DFT results

## As2Se3 in C2/m, No. 12, two-dimensional crystal, 2L
DFT (LDA) results
electron affinity (EA): 4.72 eV

## ordered Si0.5Ge0.5 in R-3m, No. 166, (0001)-oriented surface, 6.5 Å slab, dangling bonds saturated with H
PBE0@PBE results
electron affinity (EA): 2.82 eV

## SnF2 in P41212, No. 92, (001)-oriented surface, d_slab = 10.6 Å
DFT-PBEsol results
electron affinity (EA): 2.47 eV

## SnGeSSe in Pmc21, No. 26, (110)-oriented surface, d_slab = 8.8 Å
DFT-PBE results
electron affinity (EA): 3.83 eV

## monoclinic ZrO2, (010)-oriented surface, d_slab = 7.9 Å
DFT (LDA) results
electron affinity (EA): 1.85 eV
lab value: ZrO2 (phase not stated): electron affinity = 2.4 eV

## alpha-PbF2, (010)-oriented surface, d_slab = 3.9 Å
DFT-PBEsol results
electron affinity (EA): 2.29 eV

## ZnMg2O3 in C2/m, No. 12, (001)-oriented surface, d_slab = 17.0 Å
DFT-PBEsol results
electron affinity (EA): 3.60 eV

## alpha-Al2O3, (0001)-oriented surface, d_slab = 4.4 Å
PBEsol+D3(BJ) results
electron affinity (EA): 2.22 eV
lab value: Al2O3 (phase not stated): electron affinity = 1.35 eV

## diaspore (HAlO2) in Pnma, No. 62, (010)-oriented surface, d_slab = 5.7 Å
DFT-PBEsol results
electron affinity (EA): 2.83 eV

## alpha-cristobalite SiO2 in P41212, No. 92, (001)-oriented surface, d_slab = 7.1 Å
PBE0@PBE results
electron affinity (EA): 3.48 eV
lab value: SiO2 (phase not stated): electron affinity = 0.9 eV

## PbSnSe2 in P4/nmm, (100) surface, 4.3 Å film
DFT-PBEsol results
electron affinity (EA): 3.37 eV

## ordered AlAs0.5Sb0.5 in R3m, No. 160, (11-20)-oriented surface, d_slab = 6.3 Å
DFT-PBE results
electron affinity (EA): 4.94 eV